Simulation summary

At the r²SCAN+rVV10 level, Bi2 Cd1 O2 Se2 [P-4m2, #115] shows a V/N of 21 Å3/atom. According to HSE06, Ba1 F1 Ge1 In1 [P4/nmm, #129] has a V/N of 24 Å3/atom. At the PBEsol, with HSE06's band energies level, Ga1 In1 Te3 [Cc, #9] shows an abs(S) at nh = 10¹⁸ cm⁻³ (same model) of 370 μV/K, a HSE06 valence-band density-of-states mass of 0.41 m0, an electron mobility weighted by the density-of-states effective mass to the power 3/2 of 99 cm² V⁻¹ s⁻¹, a hole weighted mobility μw (mobility × DOS mass^(3/2)) of 42 cm² V⁻¹ s⁻¹ and a μ_amb of 173.7 cm² V⁻¹ s⁻¹. According to r2SCAN, N4 Na1 Zr3 [Pm-3m, #221] has a V/N of 12 Å3/atom.